ScAlPAs (Cm, no. 8) by evGW@r2SCAN → computed smallest direct gap 2.569 eV
Mg3Sc4Al (P4/mmm, no. 123) by HISS → electronic DOS in a window of about ±0.2 eV centered on the Fermi energy 0.533 states/eV per atom
In2GaAlAs4 (P-4m2, no. 115), same cell size and shape as In2GaAlSb4 by BEEF-vdW → computed E_g 0.00 eV
Mo3Cu (P2/m, no. 10) by PET-OMat-S (machine-learned potential) → arithmetic mean of the Voigt and Reuss shear moduli 68.13 GPa, Young's modulus (Voigt–Reuss–Hill average) 184.7 GPa, ν_VRH 0.355, polycrystalline longitudinal sound velocity 5.577 km/s, aggregate shear-wave velocity V_S 2.643 km/s, Debye temperature (elastic) 359.3 K
CaMg5As4 (P-3m1, no. 164) by DFT (PBEsol) → computed E_g 0.92 eV
ScHf4N4 (I4/m, no. 87) by DFT (PBEsol) → electronic DOS in a window of about ±0.2 eV centered on the Fermi energy 0.332 states/eV per atom, arithmetic mean of the Voigt and Reuss shear moduli 141.9 GPa, Young's modulus (Voigt–Reuss–Hill average) 351.3 GPa, second-order elastic constant C11 401.4 GPa, second-order elastic constant C12 131.2 GPa, second-order elastic constant C13 111.0 GPa
hexagonal molybdenum ditelluride, at 2 GPa by DFT (LDA) → computed E_g 0.60 eV; vs measured: MoTe2 (2H, P63/mmc) at ambient pressure: band gap 1.0 eV (indirect, bulk)
TiAu4Ag (C2/m, no. 12) by SevenNet-0 (machine-learned potential) → arithmetic mean of the Voigt and Reuss shear moduli 15.28 GPa, Young's modulus (Voigt–Reuss–Hill average) 44.10 GPa, ν_VRH 0.443, polycrystalline longitudinal sound velocity 3.176 km/s, aggregate shear-wave velocity V_S 1.018 km/s, Debye temperature (elastic) 132.4 K
CO2 (Pna21) by r2SCAN+D3(BJ) → computed smallest direct gap 8.807 eV
Au2CdGeSe2Te2 (Fmm2) by r2SCAN+rVV10 (remark: doubtful: it includes the strain energy of another functional's geometry) → E_f -0.14 eV per atom
In2Bi2S5 (P-3m1, no. 164) by rVV10 → second-order elastic constant C33 51.14 GPa, second-order elastic constant C44 19.70 GPa, ν_VRH 0.298
Cr3WSb8 (P422, no. 89), -3.6% biaxial strain in (110), no Poisson relaxation by PET-OMat-S (machine-learned potential) → lowest ω_opt(Γ) (< 0 if imaginary) 59.49 cm-1